Computed values

Calculations on a freestanding (100)-oriented monoclinic HfO2 (P21/c) thin film with a thickness of 6 cation layers (O adatoms bound as peroxide, 2 per 27 Å² on each surface) with one-shot HSE06 on r2SCAN+rVV10 orbitals and geometries (remark: not checked against measurements; the k-mesh can miss a band edge) yield an average ionization potential of the two surfaces of 8.77 eV, a depth of the conduction band minimum below the vacuum level, averaged over both faces of 4.14 eV and a calculated electronic band gap (counting any surface states) of 4.6 eV.